Calculated properties

At the PBEsol level, a neutral Mo vacancy in MoRu2Si in P4/mmm (32-atom cell) shows a density of states within about 0.4 eV of the Fermi energy of 0.619 states/eV per atom.

According to OFR2, Au4Ag3In2 in C2/m has a density of states within about 0.4 eV of the Fermi energy of 0.300 states/eV per atom.

At the PBEsol level, titanium on the hafnium site (TiHf) in CrHfCN in P4/mmm (1 in 8) shows a density of states within about 0.4 eV of the Fermi energy of 0.402 states/eV per atom, a total spin moment per cell of 0.000 Bohr magnetons and a maximum local spin moment of 2.126 Bohr magnetons.

At the rev-vdW-DF2 level, MgScPd4Ga2 in R-3m shows a density of states within about 0.4 eV of the Fermi energy of 0.444 states/eV per atom.